Calculated properties

r2SCAN+rVV10 run on La-Y-Al compound La14YAl [P4/mmm, tetragonal], V_La× (site 2 of 5), vs. pure elements, 32 atoms/cell (remark: doubtful: it includes the strain energy of another functional's geometry) finished: formation enthalpy = 1.75 eV